DFT results

r2SCAN+rVV10 run on Mg3Al4As6S8Br2 [P-3m1] finished: formation energy from the elements = -1.0 eV per atom